First-principles data

1. K4H3Br in Pm-3m: HSE06@PBE computed electronic band gap 4.24 eV
2. wurtzite aluminum nitride in P63mc, #186: HSE06@PBE computed electronic band gap 5.53 eV [experiment: band gap 5.9 eV]